DFT results

Ta2CoB3 (P6/mmm), (20-21) surface, no spin by r2SCAN meta-GGA => work function φ 4.62 eV
CoNi3 (Pmma), (100) surface by r2SCAN meta-GGA => work function φ 5.02 eV
FeB-type YPt (Pnma), (102) surface by r2SCAN meta-GGA => work function φ 3.28 eV
V₅B₆(018) surface (Pmma, no. 51) by r2SCAN meta-GGA => work function φ 4.71 eV